O_Ni in NiAl(110) (Al/Ni-terminated, site depth 0.2 Å) (relaxed O position: off-site) was studied in rev-vdW-DF2 (remark: this method missed its lab check on pure metals; metastable, as the impurity lies lower away from the site), where its E_f(O_Ni) referenced to H2O(g) − H2(g) and to FM bulk Ni equals 0.19 eV and its segregation energy E_seg with respect to the same type of site at a depth of 4.2 Å (negative if this site is favoured) equals -0.90 eV.

Within r2SCAN+rVV10, RuO4 adsorbed on OH-terminated amorphous HfO2 (6.7 OH nm⁻²) (molecular adsorption, coverage 0.84 nm⁻²) (remark: the gap nearly closes, so it's sensitive to the cell and method; one small patch, and a learned potential made the glass) is found to have a surface preparation energy (distortion to the adsorption geometry) of 0.16 eV, a distortion energy of the adsorbate, E_dist,ads of 0.04 eV, an interaction energy between the deformed adsorbate and the deformed surface of -1.11 eV, a change in nonlocal dispersion energy on adsorption of -0.43 eV, a ΔZPE_ads of 0.01 eV and a maximum harmonic frequency of the adsorbate of 973 cm⁻¹.

Si–N bond cleavage by aqueous OH⁻ in the silicon nitride cluster model Si(NHSiH3)(OH)2-NHSiH3 (extra explicit waters: 3, etchant: 1 M, mechanism: associative) was studied in ωB97M-V/C-PCM//B3LYP-D4 (remark: this method missed its lab check), where its Gibbs energy change ΔG for forming the prereaction complex from the separated reactants at 25 °C equals -13.0 kJ/mol, its ΔG‡(TS1) vs. separated reactants (Si–O formation, 25 °C) equals 43.6 kJ/mol, its ΔG of the first intermediate (adduct) vs. separated reactants at 25 °C equals 13.0 kJ/mol, its Gibbs energy ΔG of transition state 2 (transfer of hydrogen) relative to the infinitely separated reactants at 25 °C equals 46.8 kJ/mol, its free energy of intermediate 2 (an adduct) with respect to the isolated reactants at 25 °C equals 33.2 kJ/mol and its TS3 free energy vs. free reactants (H transfer with Si-N bond rupture, 25 °C) equals 32.1 kJ/mol.

The reaction Sn-O + HF → Sn-F + H-O of one molecule with one Sn-O bond in amorphous SnO2 (at one 1.97 Å bond picked for a low product, with the attacked Sn bonded to 5 O, and the leaving O to 2 Sn at an angle of 142° to the bond) was studied in PBE0-D3(BJ) on r2SCAN+rVV10 geometries (remark: a learned potential made the glass), where its calculated zone-center band gap of the bare supercell before adding the molecule equals 3.08 eV.

H2O adsorbed on a full inhibitor layer of aniline (bound by aniline + OH* → C6H6N* + H2O; 4.5 per nm²) on non-crystalline Al2O3 with 7.2 surface OH groups per square nanometer (at a gas pressure of 10 Pa, in a 1.11 nm² simulation cell) was studied in transition-state theory on optB88-vdW//r2SCAN+rVV10 (remark: r2SCAN+rVV10 missed its lab check on layers' densities and losses; one patch of a glass that a learned potential made; the slab has a lower form), where its log10(θ) at adsorption-desorption equilibrium for the intact molecule, 250 °C, reactions ignored equals -4.4.

Within rev-vdW-DF2, the reaction Ru(PhEt)(chd)(g) → Ru(s) + cyclo[C(CHCH2)CHCHCHCHCH](g) + C6H6(g) + 2 H2(g) (PhEt: ethylbenzene, chd: 1,3-cyclohexadiene) (remark: this method missed its lab check, putting depositions too far uphill) is found to have a ΔE_elec of reaction of 0.42 eV, a ΔG at 200 °C with each gas at 1 bar of -2.13 eV, a ΔG at 300 °C with each gas at 1 bar of -2.57 eV and a ΔG at 400 °C with each gas at 1 bar of -3.00 eV.

One impact of a neutral 6.8 eV Xe atom on bare Pt(111) (incident at 45° from the normal, on a line that passes 1.72 Å from Pt at the top and 1.99 Å from Pt at the top, slab at 0 K, depths below the host's highest atom, negative above it) was studied in r2SCAN molecular dynamics (remark: one trajectory, not a mean), where its projectile depth position (t = 135.2 fs) equals -1.96 angstrom, its projectile depth position (t = 187.8 fs) equals -2.33 angstrom, its projectile depth position (t = 237.7 fs) equals -2.97 angstrom, its projectile depth position (t = 287.2 fs) equals -3.65 angstrom and its projectile depth position (t = 336.8 fs) equals -4.32 angstrom.

Cobalt as a solute on the (110) face of Mo (space group Im-3m) (stepped (5 4 -1) surface without reconstruction, 11.5 Å terraces, steps parallel to [1-11], one first-layer Mo at the bottom of the step replaced by Co every 8.1 Å along the step) was studied in GGA-PBEsol, where its Co magnetic moment equals 1.2 Bohr magnetons.

atomic fluorine adsorbed on the GaN(10-10) surface with one NH2 on each topmost Ga atom and one H on each topmost N atom (coverage 1.01 per nm², reacted: on 1 Ga, H2N came loose from the slab, and in the surface 1 Ga-N bond opened) was studied in RPBE-D3//r2SCAN+rVV10 (remark: not checked against measurements; other products may be lower), where its adsorption energy of the reacted state relative to the gas-phase molecule (negative if exothermic) equals -2.51 eV.

An O atom (in C5H7O2; bonded to C, and to Si of the surface; O-C 1.27 Å, O-surface Si 1.92 Å) of reacted acetylacetone (enol) (split into C5H7O2 (on Si) and H (on O)) on amorphous SiO2 after drying, with 1.4 free OH/nm² and exposed, strained Si centers (surface coverage 0.69 nm⁻²) was studied in r2SCAN on r2SCAN+rVV10 geometries (remark: one small patch, and a learned potential made the glass; the surface is metastable, as it has a lower form; other products may be lower), where its ground-state Bader charge of O equals -1.29 e, its O Bader charge (core-hole state, incl. hole charge) equals -0.78 e and its gain in QTAIM electron population of the adsorbate due to the core hole (exaggerates the charge transfer) equals 0.12.

Within B3LYP-D4/C-PCM, the first transition state in the aqueous cleavage of the Hf-O bond of Hf(OH)3-OHf(OH)3 (a cluster model of HfO2) by HF2⁻ with NH4⁺ (3 further explicit waters, etchant at 1 mol/L, its parts already together, a path on which the metal first binds the new group; at this point: Hf-F forms) is found to have a d(Hf–O) for the bond to the leaving group of 2.117 angstrom, an imaginary frequency magnitude of 77 cm⁻¹, a length of the partially formed Hf-F bond of 3.125 angstrom and an entering group–reaction centre–leaving group angle of 71 °.

Within r2SCAN ΔSCF on r2SCAN+rVV10 geometries, a Cl atom (bonded to Al; one of 3 alike) of intact adsorbed AlCl3 on (0001) surface of β-Si3N4 with NH2 and NH coverages of 6.0 and 6.0 nm⁻² (surface coverage 0.67 nm⁻²) (remark: not checked against measurements) is found to have a Cl 2p3/2 binding energy minus that of Cl bonded to Al in gaseous AlCl3 of -3.23 eV, a Cl 2p3/2 CLS in the initial-state approximation, relative to Cl bonded to Al in isolated AlCl3 molecules of -2.19 eV and a final-state contribution to the Cl 2p3/2 core-level shift relative to Cl bonded to Al in gas-phase AlCl3 of -1.04 eV.

Within HSE06 on r2SCAN geometries, 4H-SiC (P63mc) with Te on 2.08% of the C sites (1.0×10²¹ cm⁻³) (periodic array of neutral dopants, site beside 4 Si (hexagonal), at the undoped r2SCAN lattice, site symmetry m, no spin-orbit coupling) (remark: not checked against measurements; another form is close in energy, and other methods may prefer it; the conduction band edge is ill-defined) is found to have an E(lowest split CBM level, doped) − E_CBM(undoped) of -1.279 eV, a CB-edge spectral weight in the lowest split level of 14 %, a doping-induced shift of the second-lowest level of the split conduction band edge of -0.154 eV, a spectral weight of the second-lowest level of the split conduction band edge of 15 %, a doping-induced shift of the third-lowest CBM sublevel of -0.040 eV and a spectral weight of the third-lowest level into which the conduction band edge splits of 53 %.

dissociative electron capture by gaseous Zr(OH)3 to form the Zr(OH)2⁻ anion and neutral OH was studied in ωB97M-V//ωB97X-D3(BJ) (remark: not checked against measurements), where its thermochemical reaction threshold ΔE(0 K) equals 5.09 eV.

lone Pd atom on a substrate-free h-BN monolayer with a four-atom hole left by taking out one N and its three nearest neighbours (adsorption geometry, 68-atom sheet under periodic boundary conditions) was studied in HSE06+rVV10 on r2SCAN+rVV10 geometries, where its highest occupied level relative to vacuum on the atom side equals -6.45 eV and its lowest unoccupied level relative to vacuum on the atom side equals -5.25 eV.

the gas-phase reaction Ni(CO)4 → Ni(CO)3 + CO was studied in r2SCAN-D4//PBE0-D3(BJ) (remark: the same calculation in ωB97M-V missed its lab check), where its molar enthalpy of reaction at 298 K equals 137.7 kJ/mol.